Calculated properties

Compound, Symmetry, Case, Method, Remark, Magnetic moment per atom [μB/atom]
NiAs-type chromium monoantimonide (10-10), -, 3.4-Å-thick slab, r2SCAN+rVV10, -, 1.60
Ni4 Pt3 (100), "C2/m, monoclinic", 10.7-Å-thick slab, DFT (PBE), -, 0.57
TaCoMo, P3m1, -, DFT (PBE), -, 0.68
α-TiCl3, R-3, "sheet, 3 layers", HSE06 hybrid DFT, -, 0.25
Br4 Cr1 O4 V3, -, 2D sheet, DFT (PBE), doubtful, 0.75
Co2 Cu1 Ni2, "R-3m, rhombohedral", -, DFT-LDA, -, 0.85
MnAu2, I4/mmm, "(001) surface, 8.7 Å film", r2SCAN meta-GGA, -, 1.52
CoCu4, C2/m, "(100) surface, 7.3 Å film", DFT (PBEsol), -, 0.31
chromium(III) tantalate, "Cmmm, orthorhombic", -, vdW-DF-C09, -, 0.50
Co2 Rh1 (001), "Immm, orthorhombic", 3.8-Å-thick slab, DFT (PBE), -, 1.53
Nb2 O8 Ti1 V1, "Immm, orthorhombic", -, DFT (PBE), -, 0.21
Fe3CoPdNi, Amm2, "(010) surface, 3.6 Å film", DFT-LDA, -, 1.91